Computed values

According to ωB97M-V/SMD//B3LYP-D4 with no outer waters, the [YF(OH)(H2O)6]⁺ cation in water (dodecahedral, singlet) has an Y–F Wiberg bond index of 0.57, a WBO(Y–OH) of 0.66, a lowest Y–OH2 Wiberg bond index of 0.23 and a largest Y–O(water) Wiberg bond index of 0.27.